First-principles data

Hf(N(CH3)2)2(NH3)Cp adsorbed on Hf/N-terminated HfN(100) by rev-vdW-DF2 (remark: the program warned about an electronic state) => net QTAIM charge on the adsorbate -0.81 e, ΔWF on adsorption, 1.54 nm² per adsorbate -0.71 eV, largest harmonic frequency of the adsorbed species 3472 1/cm
removal of one neutral oxygen atom from IrO2I⁺ in vacuum to leave IrOI⁺ by ωB97M-V//ωB97X-D3(BJ) (remark: not checked against measurements; a ground state's spin is unsure; spin-contaminated) => reaction energy for dissociation at 0 K 4.51 eV
the gas-phase dissociation RhCl2(OH)⁻ → RhCl2 + OH⁻ by ωB97M-V//ωB97X-D3(BJ) (remark: not checked against measurements) => reaction energy for dissociation at 0 K 4.10 eV
Ru_Pt point defect in suspended monolayer 1T-PtS2 by r²SCAN+rVV10 (remark: such values missed their lab check) => transition level ε(−2/−1) measured from the VBM 2.66 eV, transition level ε(−2/−1) measured down from the CBM -0.60 eV, vacuum-referenced (-1/-2) charge transition level -4.02 eV